A 2D sheet of HfZr2Se6 was studied in PBE+SOC, where its electron affinity χ equals 5.1 eV. Within rev-vdW-DF2, Hf2Ta2TiSe10 (space group P3m1) is found to have a volume of 23 A^3/atom. Within GGA-PBEsol, alpha-GaPO4 (space group P3121) (under +4.5% shear between [1-100] and [0001]) is found to have a strain energy per atom of 2.887 meV/atom and a shear component of the stress tensor of 1.630 GPa. Within MACE-MPA-0 (machine-learned potential), Pd5InAs (space group P4/mmm) ((001) plane strained biaxially by +2%, remaining dimensions unchanged) is found to have a strain energy per atom of 11.11 meV/atom and a mean in-plane stress σ∥ (positive = tensile) of 5.061 GPa.